First-principles data

Compound, Symmetry, Case, Functional, Remark, Result
scandium trialuminide, "Pm-3m, No. 221", Re_Al, r2SCAN meta-GGA, -, q_Bader(Re) -3.45 e; μ(Re) 0 μ_B; shortest rhenium-aluminum distance 2.77 Å; shortest rhenium-scandium distance 2.91 Å
molybdenite (molybdenum disulfide), "P6_3/mmc, No. 194", "(Cl_S + Re_Mo) complex, 2H polytype, at the measured lattice, charge 0, atom: Re with 5 S at 2.31 to 2.38 Å, part of the defect", r2SCAN meta-GGA, -, ground-state Bader charge of Re 0.85 e
Re-for-W substitution in amorphous W39Si23N38, -, average over sites, r2SCAN meta-GGA, a learned potential made the glass, net atomic charge of Re from Bader analysis 0.25 e; atomic volume of Re from Bader analysis 16.5 Å^3; Re magmom 0 μ_B; shortest interatomic distance from Re 2.07 Å
trinickel silicide, "Pm-3m, No. 221", "vacancy-mediated migration of rhenium, on the Ni sublattice, in a pair with one Ni vacancy", r2SCAN meta-GGA, -, q_Bader(Re) at the transition state -0.07 e; local magnetic moment on Re in the transition state 0.29 μ_B; relaxation volume ΔV_rel at the transition state 4.9 Å^3; d_min(Re-Ni) at the TS 2.45 Å; d_min(Re-Si) at the TS 2.54 Å
Re-for-Ru substitution in amorphous Ru46W28N26, -, average over sites, r2SCAN meta-GGA, a learned potential made the glass, net atomic charge of Re from Bader analysis 0.44 e; atomic volume of Re from Bader analysis 14.6 Å^3; Re magmom 0 μ_B; shortest interatomic distance from Re 2.00 Å
Re-for-Zr substitution in amorphous Ni50Zr50, -, average over sites, r2SCAN meta-GGA, a learned potential made the glass, net atomic charge of Re from Bader analysis -0.94 e; atomic volume of Re from Bader analysis 21.6 Å^3; Re magmom 0 μ_B; shortest interatomic distance from Re 2.48 Å
niobium carbide, "Fm-3m, No. 225", rhenium interstitial migration, r2SCAN meta-GGA, -, "net atomic charge of Re from Bader analysis, lowest-energy state 0.50 e; μ(Re) in the lowest-energy state 0 μ_B; ΔV_rel (ground state) 26.1 Å^3; nearest rhenium-carbon separation in the lowest-energy state 1.96 Å; nearest rhenium-niobium separation in the lowest-energy state 2.25 Å"
Ti2CN, "I4_1/amd, No. 141", "Re_i, ordered alloy", r2SCAN meta-GGA, -, q_Bader(Re) 0.64 e; μ(Re) 0 μ_B; Ω_rel 25.1 Å^3; shortest rhenium-carbon distance 1.90 Å; shortest rhenium-nitrogen distance 1.91 Å; shortest rhenium-titanium distance 2.09 Å